First-principles data

* WTi8CrC10 (C2/m): PBEsol mean density of states in a window of roughly ±0.4 eV centred on E$_F$ 0.299 states/eV per atom, spin polarisation near the Fermi level 10.64 %, highest spin moment of any atom 0.849 μB
* Ca$_2$Cs$_4$Cl$_4$IBr$_3$ (Amm2, orthorhombic): HSE06 mean atomic volume 39.5 Å³ per atom
* Y$_2$Cu$_2$GeSn (P3m1, trigonal), (11$\bar{2}$0) face, d$_{slab}$ = 4.4 Å: HISS calculated E$_g$^dir 0.420 eV
* Zr$_2$Lu$_2$O$_7$ (C2/m, monoclinic), (010) face, d$_{slab}$ = 9.2 Å: r²SCAN+D3(BJ)-ATM calculated bandgap 3.97 eV
* Fe$_2$La$_3$B$_2$N$_3$ (I4/mmm, tetragonal), (100) face, d$_{slab}$ = 7.3 Å: r2SCAN work function Φ 2.61 eV
* Ti$_3$LaO$_7$ (P2$_1$/m, monoclinic), nitrogen replacing oxygen (NO) (site 5 of 7), substituted fraction x = 1/28: MACE-MPA-0 (machine-learned potential) substitutional energy 2.68 eV
* AlNiRuNb (F$\bar{4}$3m, cubic), (110) face, d$_{slab}$ = 8.6 Å: LDA work function Φ 4.63 eV
* Sr3Ga3Ge2TaO14 (P321), Si substituting for Ga, 1 in 6: r²SCAN+rVV10 substitutional energy -0.49 eV
* wolframite-type scandium orthotantalate: HSE06 calculated largest energy gap near the Fermi level 5.832 eV, calculated gap between the highest occupied and lowest unoccupied levels 5.832 eV
* Pt4AgTe8 (I-4m2): r2SCAN mean density of states in a window of roughly ±0.4 eV centred on E$_F$ 0.401 states/eV per atom
* Ga$_8$Ru$_3$Y$_3$ (C2/m, monoclinic), neutral gallium self-interstitial ($\mathrm{Ga_{i}}$), supercell of 28 atoms: HSEsol mean density of states in a window of roughly ±0.4 eV centred on E$_F$ 0.373 states/eV per atom
* In$_2$SeS, neutral vacant selenium site (VSe) in a sheet, 32-atom cell, chemical potentials of the pure elements: HSE06 (remark: doubtful: it includes the strain energy of another functional's geometry) energy of formation 2.53 eV
* MgSiPAs (I212121): LDA reciprocal of the direction-averaged inverse hole effective mass 0.279 m_e
* Hg$_3$PbSn$_2$Ca$_3$O$_6$Cl$_6$ (Cm, monoclinic): HSE06 mean atomic volume 20.8 Å³ per atom
* Sn$_2$TaTi$_3$ (P$\bar{3}$m1, trigonal), neutral tin-on-tantalum antisite (SnTa), supercell of 54 atoms: r2SCAN mean outward NN displacement Δr around the defect 0.033 Å, largest displacement of a host atom 0.179 Å
* InPd$_2$Gd (Fm$\bar{3}$m, cubic), (110) face, d$_{slab}$ = 9.5 Å: PBEsol mean NN distance 2.788 Å, film thickness measured between the outermost atomic centers 7.574 Å, minimum interatomic distance 2.769 Å
* CuPtLa$_2$Ge$_4$ (Amm2, orthorhombic), (010) face, d$_{slab}$ = 10.9 Å: r2SCAN mean NN distance 2.617 Å, film thickness measured between the outermost atomic centers 9.222 Å, minimum interatomic distance 2.359 Å
* TlRbI$_2$ (R$\bar{3}$m, rhombohedral): r2SCAN formation enthalpy -1.36 eV atom⁻¹
* La$_2$Sb (I4/mmm, tetragonal), (100) face, d$_{slab}$ = 4.6 Å: r2SCAN mean NN distance 3.228 Å, film thickness measured between the outermost atomic centers 3.379 Å, minimum interatomic distance 3.187 Å
* AlMo$_5$ (C2/m, monoclinic): r2SCAN Mo–neighbour distance averaged over the 8 closest atoms 2.711 Å
* LiVN2 (I-42d): PBEsol+DMFT max. long-lived d moment (PM state) 0.000 μB, maximum equal-time d-shell moment 1.598 μB
* Fe$_2$Si$_7$GeAs$_3$P$_5$ (P1, triclinic): PBEsol m$_e$* 0.48 m_e
* HfVSe4 (P21/m), sheet, 1 layer: PBEsol+DMFT max. long-lived d moment (PM state) 0.951 μB, maximum equal-time d-shell moment 1.991 μB, quasiparticle mass enhancement factor m*/m$_b$ 1.831
* Li$_2$KSbSe$_4$ (I$\bar{4}$2m, tetragonal), (100) face, d$_{slab}$ = 3.5 Å: GW (G0W0@r²SCAN) calculated E$_g$^dir 5.150 eV
* L12 TiPt3 (Pm-3m), Zr substituting for Pt, 1 in 24: PBEsol (remark: doubtful) mean density of states in a window of roughly ±0.4 eV centred on E$_F$ 0.641 states/eV per atom
* BiLi$_3$O$_4$ (P2/c, monoclinic), fluorine replacing oxygen (FO) (6-fold site), 6.25% F substitution: HSE06 calculated largest energy gap near the Fermi level 1.662 eV, calculated gap between the highest occupied and lowest unoccupied levels 0.933 eV, total spin magnetic moment of the cell 0.998 μB, highest spin moment of any atom 0.254 μB
* ZnHg$_7$Se$_3$Te$_5$ (Cm, monoclinic), neutral vacant mercury site (VHg) (site 2 of 7), 48-atom cell, chemical potentials of the pure elements: PET-MAD-S 1.6 (machine-learned potential) energy of formation 1.82 eV
* AuCs$_2$As (Cmcm, orthorhombic): TASK m$_e$* 0.45 m_e
* zirconium disulphide (C2/m, monoclinic), neutral vacant zirconium site (VZr) (site 1 of 2), supercell of 36 atoms: HSE06 calculated largest energy gap near the Fermi level 2.037 eV, calculated gap between the highest occupied and lowest unoccupied levels 2.037 eV [experimental value: undoped ZrS2 (1T, P-3m1): band gap = 1.68 eV]
* Zn$_2$Cd$_3$SeTe$_4$ (Imm2, orthorhombic), (010) face, d$_{slab}$ = 4.4 Å: PBEsol E$_{vac}$ − E$_{CBM}$ 3.71 eV
* CrNaRb$_2$Cl$_6$ (Fm$\bar{3}$m, cubic), vanadium replacing chromium, substituted fraction x = 1/4: PET-OMat-S+D3(BJ) (machine-learned potential) substitutional energy -0.30 eV
* Mg$_3$SSe$_2$ (Immm, orthorhombic), (100) face, d$_{slab}$ = 3.8 Å: EV93 calculated bandgap 2.34 eV